{"compound": "RuH₂(PF₃)₄ adsorbed on aluminum-terminated RuAl(100) after deposition of 14.9 at./nm² of aluminum", "system": "1.61 nm² cell", "method": "rev-vdW-DF2", "remark": "the layer is metastable", "d_max(Ru-P) within the adsorbate [angstrom]": 2.26, "d_max(F-P) within the adsorbate [angstrom]": 1.58, "Ru-H bond length of the adsorbed species [angstrom]": 1.65}